DFT (PBEsol) run on Cu2CdSnO4 (space group C2/m) finished: shortest Sn nearest-neighbour distance = 2.048 Å, distance from Sn to its farthest first-shell neighbor = 2.127 Å